PBEsol predicts that magnesium-doped wurtzite BeO (8.33% of cation sites) (σ = 0, Be44Mg4O48 SQS (one configuration), homogeneous P reversal, wurtzite → h-BN-like → inverted wurtzite) (remark: not checked against measurements) has an activation barrier for ferroelectric switching of 270.5 meV per formula unit and a reaction energy of polarization switching, E_final − E_initial, without dopant rearrangement of 0.3 meV per formula unit. PBEsol at r²SCAN's lattice predicts that Ge on In's site next to N on O's site in bixbyite In2O3 (Ia-3) (charge +3, C1 symmetry, local vibrational mode: the 2nd highest of 2, mainly a stretch of Ge-N) (remark: its lab check passed, but had no case like this) has a ν_harm of 665 cm⁻¹.